Computed values

According to r²SCAN, Sn2Ru2Lu3Dy5 in F-43m, no. 216 has an enthalpy of formation of -0.51 eV per atom. At the r²SCAN level, CdInAlO4 in P4122 shows a mass per unit volume of 6.28 g/cm³, an energy above the lowest-energy combination of other phases of 19 meV per atom and a cohesion energy of 4.81 eV per atom. At the HSE06 level, TaBiLi6O8 in P2, no. 3 shows an enthalpy of formation of -2.04 eV per atom. According to r²SCAN, Hg2ReV2Ti in P4/nmm, no. 129 has an enthalpy of formation of -0.14 eV per atom.